When the O atom (of those within 4 Å) whose 1s level changes most at an O vacancy (charge +2) in In-Ga-Zn oxide (amorphous, 10:1:1 metal atomic ratio) is calculated with LAK ΔSCF on r2SCAN geometries (remark: not checked against measurements; a learned potential made the glass; some sites aren't minima in HSE06; some sites include a lasting rearrangement of the glass), the scatter (1σ) of the core-level O 1s binding-energy shift (over 33 sites) is 0.42 eV.